1. Cs2MnCl5Br in I4mm: DFT-HSE06 volume 32.5 Å³ per atom